Computed values

We ran r2SCAN on HSE06 geometries on Fe on Ga's site next to interstitial Li in beta-Ga2O3 [C2/m] (charge +1, spin 5/2, on the Ga site with 6 O at a mean 2.00 Å, about C1 symmetry, nucleus: O with 1 Li at 1.83 Å, 2 Ga at 1.87 to 2.04 Å and 1 Fe at 2.00 Å, 2.0 Å from the atom with the most spin) and found that its quadrupole coupling eQVzz/h of ¹⁷O is 4.16 MHz and its net spin on the atom (in its Voronoi cell) is 0.124 electrons. We ran HSE06 on Si on Zr's site next to Ti on Zr's site in monoclinic ZrO2 [P21/c] (in its lowest form at each charge) (remark: not checked against measurements) and found that its change in formation energy at a hydrostatic volume change of -1.5% (charge 0) is -63 meV, its change in formation energy at a hydrostatic volume change of +1.5% (charge 0) is 48 meV, its change in formation energy at -2% biaxial strain in the (001) plane (charge 0) is -568 meV, its change in formation energy at +2% biaxial strain in the (001) plane (charge 0) is 299 meV, its change in formation energy at -1% strain under uniaxial stress along [100] (charge 0) is -52 meV and its change in formation energy at +1% strain under uniaxial stress along [100] (charge 0) is 50 meV. When the Mn interstitial in zinc-blende ZnS [F4̄3m] (μi = μi(pure element) for every species) is calculated with HSE06 (remark: a lower state may be missing; a hybrid suits this metal reservoir poorly; not checked against measurements), the formation energy with Fermi level in mid gap is 0.99 eV, the most stable charge with Fermi level in mid gap is 2 e, the formation energy with Fermi level at valence band top (charge +2) is -2.39 eV and the formation energy with Fermi level at valence band top (charge +1) is -0.07 eV. When a substrate-free film of 6 cation layers cut parallel to (0001) from a wurtzite-type ZnO crystal (P63mc) (2 × 2 in-plane supercell, 1 O²⁻ added at the face P points toward and 1 removed at the opposite face, per 36 Å²) is calculated with r2SCAN on r2SCAN+rVV10 geometries (remark: not checked against measurements; unsure, as the film's gap is nearly or fully closed in r2SCAN+rVV10), the surface energy (mean of both faces) is 1.59 J/m2, the energy relative to the bulk wurtzite (P63mc) phase is 298.8 meV per cation and the vacuum level at the polarization's positive face minus that at its negative face is 0.13 eV. We ran r2SCAN on the Li-vacancy pair (Li(Mg)–V(O)) in magnesium oxide MgO [Fm3̄m] (charge -1, atom: O with 5 Mg at 2.04 to 2.08 Å and 1 Li at 2.17 Å, 2.2 Å from the defect) (remark: leaves out electrons in basins with no nucleus) and found that its Bader charge of O (ground state) is -1.67 e and its change in the Bader charge of O (from the perfect crystal) is 0.00 e. We ran LC-ωPBE-D3(BJ)/SMD//B3LYP-D4 on the aqueous cleavage of the Si-H bond of Si-H at a corner of a ten-atom cage cut from silicon and capped with H, as on a (111) face (a cluster model of silicon) by F⁻ with NH4⁺ (associative mechanism, not the lowest pathway located, 3 additional explicit waters, preformed etchant complex at 1 mol/L) (remark: this method missed its lab check; rough, as a constrained structure stands in for a saddle) and found that its Gibbs energy barrier at 25 °C (largest rise from the reactants or any minimum reached first) is 140.8 kJ/mol. When F on O's site next to Sc on Hf's site in HfO2 [Pca21] (charge -1, spin 1/2, on the O site with 3 Hf at a mean 2.10 Å, about C1 symmetry, nucleus: F with 1 Sc at 2.14 Å and 2 Hf at 2.18 to 2.32 Å, part of the defect, 2.32 Å from the atom with the most spin) is calculated with PBEsol on HSE06 geometries (remark: this charge is never the stable one; the electron may be partly the host's own; in a test radical the isotropic part was over 25% off the all-electron value), the isotropic ¹⁹F hyperfine coupling a is 239 MHz and the axial ¹⁹F hyperfine coupling b (A∥ = a + 2b) is 29.5 MHz. When the decomposition of surface-bound RhCl(PF₃)₂ to surface-bound Rh(PF₃)₂ and Cl on Rh(111) with 11.4 coadsorbed Al atoms per nm² (slab area 1.57 × 10⁻¹⁴ cm² per cell) is calculated with harmonic transition-state theory on optB88-vdW//rev-vdW-DF2 (remark: the same calculation in rev-vdW-DF2 missed its lab check on clean surfaces' barriers; the surface itself rearranges; the layer rearranges into a lower form than its reference; an adsorbed state may be short-lived; it may split as it lands; counts from the reactant's rearranged layer; the top may be too high, as its layer is in a higher form than the reactant's; the search may have missed a lower arrangement of the layer; may be too fast, as any rise to the separated fragments isn't counted), the log10 of the forward rate constant in s⁻¹ (200 °C) is 11.7, the log10 of the forward rate constant in s⁻¹ (300 °C) is 11.8 and the log10 of the forward rate constant in s⁻¹ (400 °C) is 12.0. When a Zn atom (in C2H5Zn; bonded to C, and to 3 Ru of the surface) of reacted ZnEt2 (split into C2H5Zn (on Ru) and C2H5 (on Ru)) on Ru(0001)-(2×2) with 0.25 ML of O in hcp sites (adsorption density 0.57 nm⁻²) is calculated with PBEsol ΔSCF on r2SCAN+rVV10 geometries (remark: not checked against measurements; other products may be lower), the core-level Zn 2p3/2 binding-energy shift (relative to Zn bonded to 2 C in gaseous ZnEt2, after adding the adsorbate-free surface's work function) is -1.95 eV. When Hf(NH2)CpCl3 adsorbed on Hf/N-terminated HfN(100) is calculated with optB88-vdW//rev-vdW-DF2 (remark: the same calculation in rev-vdW-DF2 missed its lab check), the formation energy (against Hf(s), CH4(g), HCl(g), NH3(g) and H2(g)) is -4.86 eV. When an N atom (bonded to C and Mo) of intact adsorbed Mo(NtBu)2(NMe2)2 on bare Cu(111) (coverage 0.67 per nm²) is calculated with r2SCAN ΔSCF on r2SCAN+rVV10 geometries (remark: not checked against measurements), the initial-state part of the N 1s shift (relative to N bonded to C and Mo in gaseous Mo(NtBu)2(NMe2)2, after adding the adsorbate-free surface's work function) is 2.19 eV. We ran HISS + one-dimensional multiphonon theory with HSE06 coupling on N on O's site in alpha-Al2O3 [R-3c] (net spin 1 μB at charge +2 and 0 μB at charge +1) (remark: the spin is unsure; such values missed their lab check badly, and real capture can be far faster) and found that its direct multiphonon capture cross-section at 300 K (hole capture at charge +1) is 3.2e-18 cm². We ran DD-PBE0 on r2SCAN geometries on interstitially incorporated Ag in amorphous Ta₂O₅ (+1 charge state, Fermi level at the middle of the gap, averaged over supercells using the most stable site in each) (remark: not checked against measurements; a learned potential made the glass; the glass settled further in some cells) and found that its solution energy (against a free Ag atom) is -2.30 eV. We ran HSE06 at r2SCAN's lattice on the F-H pair (F(O)–Hᵢ) in bixbyite Sc₂O₃ (C1-symmetric defect with net charge 0) and found that its bond length H-Sc (the shortest at the defect, 80-site cell, one k-point) is 1.953 Å and its mean distance from F to 2 Sc neighbours (for the defect's F, 80-site cell, one k-point) is 2.183 Å. We ran CCSD(T)//ωB97X-D3(BJ) on the gas-phase dissociative electron attachment e⁻ + Ru(dmae) → Ru + dmae⁻ (dmae: 2-dimethylaminoethoxo) (remark: not checked against measurements; a ground state's spin is unsure; spin-contaminated; an atom's spin-orbit lowering may be too small) and found that its thermochemical threshold energy at 0 K is 1.59 eV. When planar-constrained hexagonal h-AlN with 8.33% of the cations replaced by Li and 8.33% by P (σ = 0, single SQS configuration, Al₄₀Li₄P₄N₄₈) is calculated with PBEsol (remark: not checked against measurements), the lattice constant a is 3.299 Å and the lattice constant c is 4.112 Å. When an In atom (bonded to 5 O; 2.90 Å from the defect) at interstitial H (charge +1; as a hydroxyl; nearest metals In at 2.4 Å, In at 2.6 Å, In at 2.7 Å, In at 2.9 Å and In at 3.0 Å) in In₂O₃ with an amorphous structure is calculated with r2SCAN (remark: not checked against measurements; a learned potential made the glass; without the cell's charged background, about 0.2 eV higher per unit of positive charge; with the core hole its sign may differ), the initial-state In 1s binding-energy shift (relative to its element's mean in the defect-free film) is 0.57 eV and the initial-state In 1s binding-energy shift (relative to the same atom without the defect) is 0.03 eV. When SiH₃Cl* scission to SiH₂Cl* + H* over Ni-terminated δ-phase Ni₂Si (100) (lattice axes b < a < c) carrying 2.9 preadsorbed PF₃ per nm² (slab area 1.05 × 10⁻¹⁴ cm² per cell) is calculated with harmonic transition-state theory on optB88-vdW//rev-vdW-DF2 (remark: the same calculation in rev-vdW-DF2 missed its lab check on clean surfaces' barriers), the log10 of the reaction probability per collision from the gas (300 °C, if the layer doesn't block it) is 0.0. We ran harmonic transition-state theory on RPBE//rev-vdW-DF2 on the reaction Al(CH3)2Cl* → Al(CH3)Cl* + CH3* on Al/Ir-terminated IrAl(110) precovered with 3.9 Al per nm² (1.02 nm² cell) (remark: it may split as it lands; the saddle is mainly another motion than the bond's breaking; may be too fast, as any rise to the separated fragments isn't counted; further bonds break past the saddle) and found that its log10 of the forward rate constant in s⁻¹ (200 °C) is 5.9, its log10 of the forward rate constant in s⁻¹ (300 °C) is 7.0 and its log10 of the forward rate constant in s⁻¹ (400 °C) is 7.8. We ran RPBE on r2SCAN geometries on Ga on Ta's site in Ta2C [P-3m1] (remark: not checked against measurements) and found that its solution energy (against bulk Ga and bulk Ta) is 2.69 eV. When an unsupported 1.17-nm-thick nanosheet with (001) faces, made of tantalum arsenide TaAs [I4₁md] (thickness: 8 atomic layers, termination: asymmetric (Ta on top), top-side adsorbate: ordered F at 8.4 atoms/nm², temperature: 300 K, transport axis: in-plane <100> with the lower conductance) is calculated with RPBE on rescaled r2SCAN geometries (remark: not checked against measurements), the ballistic conductance per width (Fermi level shifted by -0.2 eV) is 4.75 G₀/nm, the ballistic conductance per width (Fermi level shifted by -0.1 eV) is 3.58 G₀/nm, the ballistic conductance per width (Fermi level shifted by +0.1 eV) is 3.60 G₀/nm and the ballistic conductance per width (Fermi level shifted by +0.2 eV) is 5.20 G₀/nm. When the aqueous conversion of [Fe(C2O4)(OH)(H2O)3]⁻ (octahedral, quintet, ligand bound by 2 carboxyl O) to [Fe(C2O4)(OH)(H2O)2]⁻ (trigonal bipyramidal, quintet, ligand bound by 2 carboxyl O) (balanced by liquid water; ligand, in any protonation state: oxalate) is calculated with PBE0-D3(BJ)/SMD//B3LYP-D4 with no outer waters (remark: not checked against measurements), the standard Gibbs energy change at 25 °C is -7.4 kJ/mol. We ran ωB97M-V//ωB97X-D3(BJ) on gaseous Zr(OMe)2(OSiMe3) (name: dimethoxo(trimethylsiloxo)zirconium) (remark: not checked against measurements) and found that its adiabatic ionization energy (the cation is rearranged) is 5.65 eV. We ran r2SCAN ΔSCF on r2SCAN+rVV10 geometries on a C atom (bonded to H, 2 C and Mo; one of 12 alike) of intact adsorbed Mo(C6H6)2 on dehydrated amorphous SiO₂ surface exposing strained silicon atoms and bearing 1.4 free OH groups per square nanometer (adsorption density 0.69 nm⁻²) (remark: not checked against measurements; one small patch, and a learned potential made the glass; the surface is metastable, as it has a lower form) and found that its core-level C 1s binding-energy shift (relative to C bonded to H, 2 C and Mo in gaseous Mo(C6H6)2) is 1.20 eV, its initial-state part of the C 1s shift (relative to C bonded to H, 2 C and Mo in gaseous Mo(C6H6)2) is 1.88 eV and its final-state (screening) part of the C 1s shift (relative to C bonded to H, 2 C and Mo in gaseous Mo(C6H6)2) is -0.68 eV.